DFT results

At the r²SCAN+rVV10 level, the barium lanthanum antimonide BaLa4Sb5 (Immm) shows a density of states at the Fermi level of 0.56 per eV per atom.
According to r²SCAN, the yttrium chromium nitride Y2CrN3 (Immm) has a density of states at the Fermi level of 0.17 per eV per atom.
At the r²SCAN level, YZr2Ru intermetallic (Immm) shows a density of states at the Fermi level of 0.64 per eV per atom.
At the r²SCAN level, AuSb2P (Pmm2) shows a density of states at the Fermi level of 0.29 per eV per atom.
At the r²SCAN level, SrMg2Cu2 intermetallic (I4/mmm) shows a density of states at the Fermi level of 0.52 per eV per atom.
According to r²SCAN, MgInSn3 intermetallic (Ama2) has a density of states at the Fermi level of 0.36 per eV per atom.
At the r²SCAN level, Ni3Ir intermetallic (P63/mmc) shows a density of states at the Fermi level of 1.33 per eV per atom.
At the r²SCAN level, Pd5In3 intermetallic (Pbam) shows a density of states at the Fermi level of 0.41 per eV per atom.
At the r²SCAN level, Ge1 Mn1 O1 (Pmn21) shows a density of states at the Fermi level of 0.18 per eV per atom.
According to r²SCAN, the barium silicide Ba5Si4 (C2/m) has a density of states at the Fermi level of 0.23 per eV per atom.
According to r²SCAN, the strontium copper phosphide SrCu4P2 (R-3m) has a density of states at the Fermi level of 0.23 per eV per atom.
At the r²SCAN level, the calcium yttrium sulfide Ca3Y4S8 (C2/m) shows a density of states at the Fermi level of 0.23 per eV per atom.